Calculated properties

With r2SCAN, we obtain for the lead tantalum vanadium oxide PbTa₂V₂O₁₁ (space group R3̄m, rhombohedral) an effective mass of electrons in the (001) plane of 1.1 m0 and a me* along c of 3.4 m0.

With r2SCAN, we obtain for CuMgSi2O6 (space group C2/c) an electron mass 3° off the ab-plane normal of 46 m0 and an electron m* (∥ b) of 47 m0.